First-principles data

lithium caesium sulphate in No. 216 was studied in DFT (PBEsol), where its Poisson's ratio (Voigt–Reuss–Hill average) equals 0.294, its isotropic aggregate VP equals 4.481 km/s, its transverse elastic wave velocity in the polycrystal equals 2.422 km/s and its Debye characteristic temperature from elastic data equals 313.3 K.

Within r2SCAN meta-GGA, NbNi2 in No. 191 (at 12 GPa) (remark: doubtful) is found to have a lowest ω_opt(Γ) (< 0 if imaginary) of -47.65 cm^-1.

Within HSE06 hybrid DFT, Ga2Al3P4As in Imm2 is found to have a mean atomic volume of 20.9 Å³/atom.

Within DFT (PBEsol), PtAu2Zn3 in No. 123 is found to have a lowest ω_opt(Γ) (< 0 if imaginary) of 49.38 cm^-1.

GaAl4P5 in I-4 (+0.5% biaxial strain in the (110) plane) was studied in HSE06 hybrid DFT, where its calculated lowest direct bandgap equals 2.730 eV.

Within DFT (PBEsol), Ba2YZrO6 in No. 12 is found to have a lowest ω_opt(Γ) (< 0 if imaginary) of 56.70 cm^-1.

Within r²SCAN+SOC, Ti2Ge in I4/mmm is found to have a density of electronic states g(E) within roughly 0.2 eV on either side of the Fermi level of 0.609 states/eV per atom and a mean Fermi velocity ⟨vF⟩ of 2.331 10⁵ m/s.

Ba2MgCd3Ge4 in No. 21 ((001) in-plane biaxial strain of -1%) was studied in PET-OMAD-S (machine-learned potential) (remark: without LO-TO splitting), where its highest Γ-point phonon frequency equals 240 cm^-1.

CdAlPSe in No. 160 was studied in r2SCAN meta-GGA, where its reciprocal of the direction-averaged inverse hole effective mass equals 0.344 m0.

YLuTa2O8 in No. 5 was studied in r2SCAN meta-GGA (remark: doubtful), where its electron effective mass m* equals 1.42 m0.

ScCuAu3Sn in No. 160 was studied in DFT (PBEsol) (remark: doubtful: the cell and its end members may not have kept one structure), where its energy of mixing ΔE_mix (reference states: ScCu4Sn and ScAu4Sn, both in space group F-43m) equals -31.49 meV/atom.

Within HSE06 hybrid DFT, strontium titanium trioxide in No. 148 is found to have a calculated electronic band gap of 5.39 eV. Experimentally, SrTiO3 (Pm-3m) has a band gap of 3.2 eV (bulk).